half-Heusler AuLiSb
functional: DFT (r2SCAN)
mean Bader charge (Li): 0.87 e
mean Bader charge (Au): -0.70 e
mean Bader charge (Sb): -0.18 e

CrAgCs2S4 (space group Fddd)
functional: r2SCAN+rVV10
mean Bader charge (Cs): 0.83 e
mean Bader charge (Ag): 0.35 e
mean Bader charge (Cr): 1.35 e
mean Bader charge (S): -0.84 e